We ran r2SCAN+U on AmV(PO4)2 (No. 12) and found that its density-of-states mass of conduction electrons is 16 m₀, its CB effective density of states at 300 K is 1.7e+21 cm⁻³, its energy difference from the first conduction band to the next with the same spin is 1.09 eV, its effective hole mass is 15 m₀, its hole density-of-states effective mass is 12 m₀ and its N_v at 300 K is 1e+21 cm⁻³.